Calculated properties

Task: estimate the r²SCAN result for rhombohedral Bi6SeO12 (#148).
Answer: nearest neighbours (Se–O) 1.83 Å and nearest neighbours (Bi–O) 2.17 Å

Q: What does r²SCAN+rVV10 give for monoclinic Cu2HgSnTe2Se2 (#5)?
A: The nearest neighbours (Cu–Se) is 2.40 Å, the nearest neighbours (Cu–Te) is 2.57 Å, the nearest neighbours (Sn–Se) is 2.60 Å and the nearest neighbours (Hg–Se) is 2.70 Å.

Q: What does r²SCAN+rVV10 give for triclinic BaAg2GeSeS3 (#1)?
A: The nearest neighbours (Ge–S) is 2.22 Å, the nearest neighbours (Ge–Se) is 2.36 Å, the nearest neighbours (Ag–S) is 2.47 Å and the nearest neighbours (Ba–S) is 3.28 Å.

Task: estimate the r²SCAN result for LiAlSe2 (Pna21).
Answer: nearest neighbours (Al–Se) 2.39 Å and nearest neighbours (Li–Se) 2.54 Å

Q: What does r²SCAN+rVV10 give for laitakarite (Bi4Se3)?
A: The nearest neighbours (Bi–Se) is 2.89 Å and the nearest neighbours (Bi–Bi) is 3.00 Å.

Q: What does r²SCAN give for triclinic Cu2InAlSe3S (#1)?
A: The nearest neighbours (Cu–S) is 2.27 Å, the nearest neighbours (Al–S) is 2.28 Å, the nearest neighbours (Al–Se) is 2.40 Å and the nearest neighbours (In–S) is 2.51 Å.

Task: estimate the r²SCAN result for tetragonal La2Zr2O5Se2 (#139).
Answer: nearest neighbours (Zr–O) 1.95 Å, nearest neighbours (La–O) 2.61 Å and nearest neighbours (La–Se) 3.05 Å

Q: What does r²SCAN give for rhombohedral RbLuO2 (#166)?
A: The nearest neighbours (Lu–O) is 2.26 Å and the nearest neighbours (Rb–O) is 2.89 Å.

Q: What does r²SCAN give for B2 HfRu?
A: The nearest neighbours (Hf–Ru) is 2.80 Å.

Task: estimate the r²SCAN result for TmCuB5O10 (Ibam).
Answer: nearest neighbours (B–O) 1.34 Å, nearest neighbours (Cu–O) 1.97 Å and nearest neighbours (Tm–O) 2.22 Å

Task: estimate the r²SCAN+rVV10 result for tetragonal Mg3MnTe4 (#115).
Answer: nearest neighbours (Mn–Te) 2.73 Å and nearest neighbours (Mg–Te) 2.78 Å

Task: estimate the r²SCAN+rVV10 result for Rb2PdTe2 (Immm).
Answer: nearest neighbours (Pd–Te) 2.66 Å and nearest neighbours (Rb–Te) 3.64 Å

Q: What does r²SCAN give for orthorhombic BaNb2O4 (#57)?
A: The nearest neighbours (Nb–O) is 2.11 Å and the nearest neighbours (Ba–O) is 2.52 Å.

Task: estimate the r²SCAN+rVV10 result for orthorhombic BaCaMgAs2 (#36).
Answer: nearest neighbours (Mg–As) 2.64 Å, nearest neighbours (Ca–As) 2.96 Å and nearest neighbours (Ba–As) 3.32 Å

Q: What does r²SCAN give for monoclinic Na2Ti3O7 (#11)?
A: The nearest neighbours (Ti–O) is 1.72 Å and the nearest neighbours (Na–O) is 2.23 Å.

Task: estimate the r²SCAN result for orthorhombic MgP6N12H4 (#64).
Answer: nearest neighbours (N–H) 1.02 Å, nearest neighbours (P–N) 1.59 Å and nearest neighbours (Mg–N) 2.24 Å

Task: estimate the r²SCAN+rVV10 result for hexagonal W2MoTe6 (#187).
Answer: nearest neighbours (Mo–Te) 2.72 Å and nearest neighbours (W–Te) 2.72 Å

Q: What does r²SCAN give for rhombohedral PbZnF6 (#148)?
A: The nearest neighbours (Zn–F) is 2.01 Å and the nearest neighbours (Pb–F) is 2.08 Å.

Task: estimate the r²SCAN result for Lu2Si2O7 (P43212).
Answer: nearest neighbours (Si–O) 1.62 Å and nearest neighbours (Lu–O) 2.16 Å

Q: What does r²SCAN+rVV10 give for orthorhombic As2S3 (#62)?
A: The nearest neighbours (As–S) is 2.25 Å.

Q: What does r²SCAN give for langasite-type La3Zn3SbSi2O14?
A: The nearest neighbours (Si–O) is 1.62 Å, the nearest neighbours (Zn–O) is 1.90 Å, the nearest neighbours (Sb–O) is 1.99 Å and the nearest neighbours (La–O) is 2.37 Å.

Q: What does r²SCAN+rVV10 give for tetragonal AgIn5Se8 (#111)?
A: The nearest neighbours (In–Se) is 2.56 Å and the nearest neighbours (Ag–Se) is 2.64 Å.

Q: What does r²SCAN give for hexagonal Mg2Ti3O8 (#186)?
A: The nearest neighbours (Ti–O) is 1.91 Å and the nearest neighbours (Mg–O) is 1.96 Å.

Q: What does r²SCAN+rVV10 give for monoclinic Ge4Te3Se (#13)?
A: The nearest neighbours (Ge–Se) is 2.59 Å and the nearest neighbours (Ge–Te) is 2.78 Å.

Task: estimate the r²SCAN result for tetragonal Sc4SiS3 (#139).
Answer: nearest neighbours (Sc–Si) 2.61 Å and nearest neighbours (Sc–S) 2.64 Å

Q: What does r²SCAN give for LiBO2 (I-42d)?
A: The nearest neighbours (B–O) is 1.48 Å and the nearest neighbours (Li–O) is 1.95 Å.

Q: What does r²SCAN+rVV10 give for trigonal SbS (#164)?
A: The nearest neighbours (Sb–S) is 2.67 Å and the nearest neighbours (Sb–Sb) is 2.83 Å.

Task: estimate the r²SCAN result for tetragonal MgGaN (#129).
Answer: nearest neighbours (Ga–N) 1.85 Å and nearest neighbours (Mg–N) 2.14 Å

Task: estimate the r²SCAN+U result for MnCr2O4 (Fd-3m).
Answer: nearest neighbours (Cr–O) 2.00 Å and nearest neighbours (Mn–O) 2.04 Å

Q: What does r²SCAN give for orthorhombic Cs2LiPO4 (#36)?
A: The nearest neighbours (P–O) is 1.55 Å, the nearest neighbours (Li–O) is 1.93 Å and the nearest neighbours (Cs–O) is 3.03 Å.

Task: estimate the r²SCAN result for Cd3BeS4 (P-43m).
Answer: nearest neighbours (Be–S) 2.16 Å and nearest neighbours (Cd–S) 2.54 Å

Task: estimate the r²SCAN+rVV10 result for triclinic AsTeSe2 (#1).
Answer: nearest neighbours (As–Se) 2.40 Å and nearest neighbours (Te–Se) 2.55 Å